Computed values

optPBE-vdW predicts that Sr4Sc4In3Ga (I4mm) (-1% uniaxial strain along [110]) has an average DOS within approximately ±0.4 eV of the Fermi level of 0.825 states/eV per atom, a strain energy of 0.600 meV per atom and an applied uniaxial stress (σ > 0 for tension) of -0.375 GPa.